Computed values

| Formula | Space group | System | Theory | Calculated bandgap energy [eV] | measured |
|---|---|---|---|---|---|
| Cr3Sr2As2O2 | I-4m2, #119 | at 12 GPa | HISS | 0.00 | - |
| LaHS2 | P21/m | -1% uniaxial strain along [100] | HISS | 3.73 | - |
| Lu3LaO6 | R3, #146 | - | DSH | 6.96 | - |
| K2TlVSe4 | I-42m | at 1.5 GPa | RS-DDH | 2.28 | - |
| SiN2 | Pa-3 | +2.4% biaxial strain in the (001) plane | PBE0 | 7.17 | - |
| Cs2NaLiTe2 | P-4m2 | - | HSE06 | 3.09 | - |
| Hf6PtAl2 | P-62m | -2% biaxial strain in the (11-20) plane | rMS-RPBEl | 0.00 | - |
| In4Sb2S3 | P-3m1, #164 | - | TASK | 0.00 | - |
| PtCl3I | C2/m, #12 | +2.4% biaxial strain in the (001) plane, other dimensions held | LDA | 0.27 | - |
| MgScAlHfN4 | P2/m | - | SCAN | 0.84 | - |
| B2NP | P-4m2, #115 | +1% biaxial strain in the (001) plane | B3LYP | 2.18 | - |
| Mo5Nb2Ta | I4/mmm, #139 | on the lattice of TaW2Mo5 | GGA-PBEsol | 0.00 | - |
| RhLiNa2H6 | P-3m1, #164 | +1.6% biaxial strain in the (0001) plane | r²SCAN | 3.38 | - |
| NiRhAg4 | I422, #97 | - | optB86b-vdW | 0.00 | - |
| Al4NPAs2 | P-42m | -2% biaxial strain in the (001) plane | HSE06 | 0.39 | - |
| La3CdO | Pm-3m, #221 | +2% uniaxial strain along [110] | OFR2 | 0.00 | - |
| CdMgTeS | Pm, #6 | - | r²SCAN | 1.53 | - |
| Mo2CGe | R3m, #160 | on the lattice of V2CGe | HSE06 | 0.00 | - |
| AlGaPSb | Pmm2, #25 | - | WC | 0.20 | - |
| AlCsH4 | F-43m, #216 | - | r²SCAN+D3(BJ) | 4.94 | - |
| KRb3I4 | Cmmm, #65 | - | HSE06 | 4.84 | - |
| BaSr5Se2Te4 | C2/m | - | DD-PBE0 | 2.77 | - |
| Cu3AsSe4 | P-43m, #215 | - | HSE12 | 0.00 | Cu3AsSe4 (I-42m): band gap 0.88 eV (298 K) |
| Ru2CuAl3 | Pm | on the lattice of Ag2CuAl3 | r²SCAN+D3(BJ)-ATM | 0.00 | - |
| Hf2S4Br3Cl | P1, #1 | - | HISS | 2.99 | - |
| Al4S4BrClI2 | P1 | - | HSE06+D3(BJ) | 2.80 | - |
| PbAg2Cl4 | C2/m, #12 | on the lattice of Ag2PbBr4 | r²SCAN | 3.11 | - |
| Au2InSb | Pm, #6 | - | WC | 0.00 | - |
| Sn7Ge4Si | P3m1, #156 | +0.8% biaxial strain in the (0001) plane | WC | 0.00 | - |
| CdSnS2 | Pm, #6 | on the lattice of SnGeS2 | HSE06 | 1.02 | - |
| GaCd3Sr | I4mm, #107 | - | GGA-PBEsol | 0.00 | - |
| Al2Hg2Sr | Fmmm, #69 | - | MS-B86bl | 0.00 | - |